Si(001)-(2×1) surface terminated with chlorine except at the reaction site, band of the bend of SiH bonded to three Si (2 modes per cell) at the reacting site after the step H2Se(g) → SeH* + H* (at the two atoms of one dimer (bare Si and bare Si)), 2.4 nm² cell by DFT-PBEsol (remark: not checked against measurements; the product may have lower forms) → infrared intensity per cell for polarization perpendicular to the surface 0.0 km/mol